Calculated properties

When HfMo5Ge2 [P-4m2, #115] is calculated with MACE-MPA-0 (machine-learned potential), the volume is 16 Å³ per atom.

When LiCu3 [Pm-3m] is calculated with HSEsol, the density of states within about 0.2 eV of the Fermi level is 0.293 states/eV per atom.